Simulation summary

Within DFT (r2SCAN), the (010) face of AcCN$_2$F [P2$_1$/m, monoclinic] (12.3 Å film) is found to have an ionization potential of 4.70 eV.
$\mathrm{N_{O}}$ in a sheet of NiO$_2$ (1 in 24) was studied in hybrid DFT (HSE06) (remark: doubtful), where its ionization potential equals 9.47 eV.
The (100) face of MgHgSe$_2$ [Pna2$_1$, orthorhombic] (3.7 Å film) was studied in TM, where its ionization potential equals 5.70 eV.
The (100) face of K2NiF4-type Ba$_2$SnO$_4$ (8.3 Å film) was studied in DFT-PBEsol, where its ionization potential equals 4.16 eV.
Within DFT-PBEsol, the (100) face of SrIn$_2$I$_4$ [C2/m, monoclinic] (12.2 Å film) is found to have an ionization potential of 5.59 eV.
Within DFT (r2SCAN), the (11$\bar{2}$0) face of BaIrGaO$_6$ [P312, trigonal] (10.4 Å film) is found to have an ionization potential of 5.82 eV.
Within DFT (LDA), the (010) face of Sr2PbO4-type Cd$_2$SnO$_4$ (9.9 Å film) is found to have an ionization potential of 6.21 eV.
A sheet of InGa5Se5S [Cm] (2 layers) was studied in r2SCAN+D3(BJ) (remark: doubtful), where its ionization potential equals 5.63 eV.
A (001) film of HfSnO4 (about 10 Å thick (on the ordered crystal's own axes), with Se for the outermost O) was studied in GAM, where its ionization potential equals 6.21 eV.
Within DFT (r2SCAN), the (001) face of AgAs$_2$ [P2$_1$/c, monoclinic] (11.6 Å film) is found to have an ionization potential of 4.89 eV.
Within WC, the (11$\bar{2}$0) face of MgYCuP$_2$ [P3m1, trigonal] (8.0 Å film) is found to have an ionization potential of 3.74 eV.
The (010) face of SnGe$_4$Si [Cm, monoclinic] (4.1 Å film, hydrogen-capped) was studied in hybrid DFT (HSE06), where its ionization potential equals 5.26 eV.
Within rVV10, a nanosheet of WMoSSe$_3$ [P2/m, monoclinic] (1 layer) (remark: doubtful) is found to have an ionization potential of 5.31 eV.
Within HSE12s, a nanosheet of GeI$_2$ [P$\bar{3}$m1, trigonal] (2 layers) is found to have an ionization potential of 6.32 eV.
A (110) film of Al2SbBi (about 9 Å thick, with P for the outermost Bi) was studied in HISS, where its ionization potential equals 5.44 eV.
Within r2SCAN+D3(BJ), the (11$\bar{2}$0) face of BeZn$_2$Se$_2$Te [P3m1, trigonal] (6.0 Å film) is found to have an ionization potential of 5.86 eV.
Within DFT (r2SCAN), the (010) face of In$_2$HfSiO$_7$ [Cm, monoclinic] (13.2 Å film) is found to have an ionization potential of 7.07 eV.
The (100) face of FrNaH$_2$ [P4/nmm, tetragonal] (18.0 Å film) was studied in DFT (r2SCAN), where its ionization potential equals 3.79 eV.
Within PBEsol+D3, the (0001) face of corundum-type Ga$_2$O$_3$ (9.0 Å film) is found to have an ionization potential of 6.75 eV.
The (11-20) surface of BaSbAsO6 [P312] (7.7 Å film) was studied in BEEF-vdW, where its ionization potential equals 7.14 eV.
Within DFT (r2SCAN), the (100) surface of Cd5STe4 [I-4m2] (4.5 Å film) is found to have an ionization potential of 5.57 eV.
The (110) surface of CaSiN2 [I-42d] (7.4 Å film) was studied in DFT-PBEsol, where its ionization potential equals 4.52 eV.
Within hybrid DFT (HSE06), the (101) face of Li$_2$O [P4$_2$/mnm, tetragonal] (12.4 Å film) is found to have an ionization potential of 4.91 eV.
The (010) face of Pb$_5$Se$_4$Te [Immm, orthorhombic] (9.3 Å film) was studied in BEEF-vdW, where its ionization potential equals 4.72 eV.